Computed values

r2SCAN, from the Fermi surface predicts that BeLuGe (space group P6̄m2) has a ⟨ω_p⟩ of 4.97 eV.